{"compound": "RuCuTeO₆", "space_group": "C2/c", "system": "at 600 kelvin", "method": "DFT-r2SCAN", "50% thermal conductivity accumulation frequency at 100 nm grain size [cm-1]": 75, "90% thermal conductivity accumulation frequency at 100 nm grain size [cm-1]": 260}